Compound & System & Functional & Remark & Result \\
\hline
clean Si₀.₅Ge₀.₅(001)-(2×1) surface, pseudomorphically strained to Si (−2.0% strain) & reaction SiH3CH3(g) → SiH2CH3* + H* (dissociative adsorption) at the two atoms of one dimer (bare Ge and bare Ge), 2.36 nm² cell & r²SCAN+rVV10 & not checked against measurements; one random arrangement of the alloy & ΔE_ads before reaction (negative if bound) -0.52 eV; reaction energy ΔE, separated reactants → product -1.62 eV \\
H-covered 4H-SiC(0001) & reaction NH3(g) + H* → NH2* + H2(g) (exchange with a surface group; the two bonds swap partners) at a surface Si atom, 0.98 nm² cell & RPBE//r²SCAN+rVV10 & not checked against measurements & ΔE_ads before reaction (negative if bound) 0.04 eV; overall reaction energy, from separated reactants to separated products -0.13 eV; energy of reaction from isolated reactants to adsorbed products, before any product desorbs -0.13 eV; desorption energy of the gas-phase product 0.00 eV \\
otherwise hydrogen-covered silicon (001)-(2×1) surface & reaction B2H6(g) → BH3* + BH3(g) (dissociative adsorption; one BH3 stays on the Ga atom) at the two atoms of one dimer (bare Si and bare Ga), 2.36 nm² cell & RPBE//r²SCAN+rVV10 & not checked against measurements & ΔE_ads before reaction (negative if bound) 0.12 eV; overall reaction energy, from separated reactants to separated products 0.62 eV \\
Si(100)-(2×1), with one Cl on each dimer atom & etch step (*Si)2(*SiCl)SiCl + Cl2(g) → (*Si)(*SiCl)SiCl2 + *SiCl (Cl2 breaking the Si-Si back bond), 1.18 nm² cell & ωB97M-V//r²SCAN+rVV10 & not checked against measurements & adsorption energy of the reactant in the initial state, negative when bound -0.15 eV; ΔE_rxn (separated reactants → product) -1.74 eV \\
low-cristobalite SiO₂(101) carrying 4.9 single silanol (≡Si–OH) sites per nm² & etch step (*O)3Sn(OH) + HF(g) → (*O)3SnF + H2O(g) (HF replacing OH; Sn in place of the reacting Si atom), 1.63 nm² cell & r²SCAN+rVV10 & not checked against measurements; a lower adsorbed state, with the proton already passed, may exist & energy of adsorption before reaction (negative = favourable) -0.65 eV \\
F-covered monoclinic HfO₂(1̄11), 18.3 F atoms/nm² & ligand transfer F* + TiCl4 → Cl* + TiFCl3, which hands Cl to a top Hf atom (originally bonded to 5 F and 3 O), 1.31 nm² cell & r²SCAN+rVV10 & not checked against measurements; the starting site has a lower form; the surface is metastable, as it has a lower form & adsorption energy of the reactant in the initial state, negative when bound -0.70 eV; energy of reaction from the isolated reactants to the adsorbed products, without desorption -0.39 eV \\
amorphous InGaZnO₄ with 6.9×10¹⁴ OH/cm² & reaction O-H* + Hf(NMe2)4 → O-Hf(NMe2)3* + HNMe2 (first ligand exchange), 1.16 nm² cell & r²SCAN+rVV10 & not checked against measurements; a more strongly bound state lies off this path; one patch of a glass that a learned potential made & ΔE_ads before reaction (negative if bound) -2.12 eV \\
otherwise Cl-covered Ge(001)-2×1 & reaction B2H6(g) → BH3* + BH3(g) (dissociative adsorption) at the two atoms of one dimer (bare Ge and bare Ge), 2.56 nm² cell & r²SCAN+rVV10 & not checked against measurements & ΔE_ads before reaction (negative if bound) -0.55 eV; overall reaction energy, from separated reactants to separated products 0.66 eV \\
MgO(100) at zero adsorbate coverage & ligand transfer O* + Hacac → O-H* + acac*, which hands acac to a top Mg atom (originally bonded to 5 O), 1.41 nm² cell & r²SCAN+rVV10 & not checked against measurements & adsorption energy of the reactant in the initial state, negative when bound -0.96 eV; ΔE_rxn (separated reactants → product) -1.43 eV \\
clean Ru(0001) & reaction H2O → OH* + H* (dissociative adsorption), 1.01 nm² cell & RPBE//r²SCAN+rVV10 & not checked against measurements & ΔE_ads before reaction (negative if bound) -0.15 eV; reaction energy ΔE, separated reactants → product -0.29 eV; ΔE_rxn from the separated reactants to the product, at the most favourable site found -0.43 eV \\
AlN(101̄0) with every surface Al capped by one NH₂ and every surface N by one H & reaction N-AlMe(OiPr)* + N → N-Al(OiPr)(CH2)* + NH (hydrogen abstraction by a radical; following N-H* + AlMe2(OiPr) → N-AlMe(OiPr)* + CH4; the grafted Al is bonded to one N and one NH2 of the surface), 0.93 nm² cell & HSE06-D3(BJ)//r²SCAN+rVV10 & not checked against measurements; no other adsorption site was searched & pre-reaction adsorption energy (negative = energetically favorable) -0.12 eV \\
α-AlF₃(011̄2), five-coordinated site & ligand transfer F* + Si(CH3)4 → CH3* + SiF(CH3)3, which hands CH3 to a top Al atom (originally bonded to 5 F), 1.92 nm² cell & r²SCAN+rVV10 & not checked against measurements & adsorption energy of the reactant in the initial state, negative when bound -0.94 eV; net reaction energy including product desorption, relative to the separated reactants 1.20 eV; energy of reaction from the isolated reactants to the adsorbed products, without desorption -0.60 eV; desorption energy of the volatile product 1.80 eV \\